Simulation summary

CaB2S3O13 (#11) | r2SCAN meta-GGA | average net Bader charge per Ca atom 1.73 e | average net Bader charge per B atom 2.45 e | average net Bader charge per S atom 4.10 e | average net Bader charge per O atom -1.46 e
Ga2MnSe4 (#111) | r2SCAN+rVV10 | average net Bader charge per Mn atom 1.11 e | average net Bader charge per Ga atom 1.08 e | average net Bader charge per Se atom -0.82 e
Na2C2O4N8·3H2O (#5) | r2SCAN meta-GGA | average net Bader charge per Na atom 0.90 e | average net Bader charge per C atom 1.50 e | average net Bader charge per O atom -0.87 e | average net Bader charge per N atom -0.30 e | average net Bader charge per H atom 0.62 e
Ga4V8CN3 (#164) | r2SCAN meta-GGA | average net Bader charge per V atom 1.19 e | average net Bader charge per Ga atom -0.65 e | average net Bader charge per C atom -1.78 e | average net Bader charge per N atom -1.73 e
TlCuTiTe3 (P21/m) | r2SCAN+rVV10 | average net Bader charge per Tl atom 0.50 e | average net Bader charge per Cu atom 0.15 e | average net Bader charge per Ti atom 1.50 e | average net Bader charge per Te atom -0.72 e
Y5CsTe8 (#12) | r2SCAN+rVV10 | average net Bader charge per Cs atom 0.83 e | average net Bader charge per Y atom 1.85 e | average net Bader charge per Te atom -1.26 e
ScCuNd2S5 (#36) | r2SCAN meta-GGA | average net Bader charge per Nd atom 1.95 e | average net Bader charge per Cu atom 0.47 e | average net Bader charge per Sc atom 1.83 e | average net Bader charge per S atom -1.24 e
C12H9ClN4OS (#2) | r2SCAN+rVV10 | average net Bader charge per C atom 0.41 e | average net Bader charge per H atom 0.19 e | average net Bader charge per O atom -1.19 e | average net Bader charge per N atom -1.31 e | average net Bader charge per S atom 0.09 e | average net Bader charge per Cl atom -0.25 e